When Sc4InN5 [R-3m] is calculated with PBEsol, the V/N is 11.5 Å^3/atom.